NaCaSn3GeAs4 (Pm) by r²SCAN+rVV10 -> shear modulus 35 GPa, E-modulus 85 GPa
Sn$_2$Nb$_2$O$_7$ (Fd-3m, No. 227) by r²SCAN+rVV10 -> shear modulus 87 GPa, E-modulus 219 GPa
Na2Ca3Co8Ge8 (I4/mmm) by r²SCAN+rVV10 -> shear modulus 53 GPa, E-modulus 131 GPa
LiCd$_2$AlTe$_4$ (I-42m, No. 121) by r²SCAN+rVV10 -> shear modulus 14 GPa, E-modulus 37 GPa
Fe$_7$Al$_2$Si$_4$ (P6/mmm, No. 191) by r2SCAN meta-GGA -> shear modulus 87 GPa, E-modulus 221 GPa
K$_3$Sr$_5$Ge$_4$Ta$_4$O$_{24}$ (R-3m, No. 166) by r2SCAN meta-GGA -> shear modulus 95 GPa, E-modulus 242 GPa
Ba$_3$FeMo$_2$O$_{12}$ (C2/c, No. 15) by r2SCAN meta-GGA -> shear modulus 23 GPa, E-modulus 62 GPa
Ag$_3$O (P-31m, No. 162) by r2SCAN meta-GGA -> shear modulus 31 GPa, E-modulus 86 GPa
Hf$_3$GeSi$_5$ (Cmcm, No. 63) by r2SCAN meta-GGA -> shear modulus 97 GPa, E-modulus 234 GPa
Na$_2$Y$_3$AgTe$_6$ (C2/m, No. 12) by r²SCAN+rVV10 -> shear modulus 20 GPa, E-modulus 52 GPa
Na$_4$Mg$_2$SiAs$_4$ (I-42m, No. 121) by r2SCAN meta-GGA -> shear modulus 16 GPa, E-modulus 42 GPa
CsDyZnSe3 (Cmcm, no. 63) by r²SCAN+rVV10 -> shear modulus 20 GPa, E-modulus 48 GPa
PbCdZn$_4$BeIn$_8$Se$_{20}$ (P1, No. 1) by r²SCAN+rVV10 -> shear modulus 20 GPa, E-modulus 51 GPa
Rb2Zr6O6N3 (P63/mcm) by r2SCAN meta-GGA -> shear modulus 60 GPa, E-modulus 153 GPa
Bi13O20 (I23) by r2SCAN meta-GGA -> shear modulus 33 GPa, E-modulus 83 GPa
Pb$_4$HfTi$_3$O$_{12}$ (I4mm, No. 107) by r2SCAN meta-GGA -> shear modulus 46 GPa, E-modulus 118 GPa
RbKLi2Mn4As4 (P4/nmm) by r2SCAN meta-GGA -> shear modulus 24 GPa, E-modulus 57 GPa
Na$_2$PdPtIn (Cc, No. 9) by r²SCAN+rVV10 -> shear modulus 16 GPa, E-modulus 42 GPa
Ti$_5$Pt$_2$B$_8$ (Pmmm, No. 47) by r2SCAN meta-GGA -> shear modulus 173 GPa, E-modulus 421 GPa
Nb$_9$O (Im-3m, No. 229) by r2SCAN meta-GGA -> shear modulus 48 GPa, E-modulus 134 GPa
TiV2ZnC2 (P-6m2) by r2SCAN meta-GGA -> shear modulus 126 GPa, E-modulus 307 GPa
CsZr2V3O12 (P213) by r2SCAN meta-GGA -> shear modulus 37 GPa, E-modulus 93 GPa
LiGdSiO$_4$ (Pnma, No. 62) by r2SCAN meta-GGA -> shear modulus 41 GPa, E-modulus 104 GPa
LuHf2ZrN5 (Cmcm) by r2SCAN meta-GGA -> shear modulus 124 GPa, E-modulus 313 GPa